Q: What does DFT (PBE) give for CdHgSSe(11-20) surface [R3m] (8.6 Å film)?
A: The electron affinity is 4.64 eV.

Q: What does DFT (PBE) give for chalcopyrite AGS(110) surface [I-42d] (4.1 Å film)?
A: The electron affinity is 3.90 eV.

Task: estimate the DFT (PBE) result for SrCaSi(001) surface [Pnma] (18.0 Å film).
Answer: electron affinity 1.01 eV

Q: What does RPBE give for a (110)-oriented surface of BaZnF4 (barium zinc fluoride) [Cmc2_1] (4.0 Å film)?
A: The electron affinity is 0.94 eV.

Task: estimate the HSEsol result for CsKPtCl3Br3(11-20) surface [R3m] (7.5 Å film).
Answer: electron affinity 4.48 eV

Task: estimate the hybrid DFT (HSE06) result for Ge3Si(11-20) surface [P3m1] (10.0 Å film, hydrogen-capped).
Answer: electron affinity 3.19 eV

Q: What does PBE0@PBE give for a (101) film of GeO2 (germanium oxide) (about 7 Å thick)?
A: The electron affinity is 5.71 eV.

Q: What does DFT (PBEsol) give for the (010) surface of GeSi2N4 [P21/m] (7.4 Å film)?
A: The electron affinity is 4.80 eV.

Q: What does DFT (PBE) give for a sheet of SnPtSe4 [P2/c] (2 layers)?
A: The electron affinity is 4.80 eV.

Task: estimate the HSE06@PBE result for a sheet of SnPtSSe3 [C2/m] (2 layers).
Answer: electron affinity 4.83 eV

Task: estimate the HSE03 result for t-zirconium oxide(100) surface (9.1 Å film).
Answer: electron affinity 1.80 eV
As measured, ZrO2 (phase not stated) has an electron affinity of 2.5 eV.

Task: estimate the PBE+D3 result for thortveitite-type indium pyrosilicate(110) surface (10.5 Å film).
Answer: electron affinity 5.13 eV

Q: What does DFT-LDA give for a sheet of 4H-SnS2 [P63mc] (2 layers)?
A: The electron affinity is 5.49 eV.
Measurements on SnS2 (P-3m1) find an electron affinity of 4.24 eV.

Q: What does DFT (r2SCAN) give for a sheet of FeCl3 (remark: not the ground state)?
A: The electron affinity is 6.56 eV.

Task: estimate the DFT-LDA result for a (110)-oriented surface of Li2VO2F (lithium vanadium oxyfluoride) [C2/m] (7.9 Å film).
Answer: electron affinity 3.06 eV

Task: estimate the PBE+D3(BJ) result for a sheet of 1T-hafnium(IV) sulfide (3 layers).
Answer: electron affinity 5.21 eV

Q: What does rSCAN give for a sheet of CdI2-type anhydrous magnesium chloride (1 layer)?
A: The electron affinity is 1.76 eV.

Task: estimate the hybrid DFT (HSE06) result for a sheet of BiSbSeTe2 [R3m] (3 layers) (remark: doubtful).
Answer: electron affinity 4.69 eV

Task: estimate the DFT-LDA result for a sheet of Bi3SbTe6 [Cm] (2 layers).
Answer: electron affinity 4.68 eV

Task: estimate the DFT-LDA result for a sheet of BN (boron nitride) [Fmm2] (3 layers).
Answer: electron affinity 2.30 eV
As measured, BN (cubic, F-43m) has an electron affinity of -0.3 eV.

Task: estimate the PBE+D3 result for the (110) surface of zinc-blende GaP [F-43m] (5.8 Å film).
Answer: electron affinity 4.99 eV
In experiments on the (110) surface of GaP (F-43m), the electron affinity is 3.45 eV (single crystal, (110) face, cleaved surface, approximate preliminary value, photoemission).

Task: estimate the DFT (PBE) result for HfZrSe4(100) surface [I-4m2] (5.3 Å film).
Answer: electron affinity 4.97 eV

Task: estimate the DFT (r2SCAN) result for Al5P2As3(100) surface [I-4m2] (7.9 Å film).
Answer: electron affinity 4.19 eV

Q: What does PBE0@PBE give for the (10-11) surface of ilmenite NaSbO3 [R-3] (9.0 Å film)?
A: The electron affinity is 3.76 eV.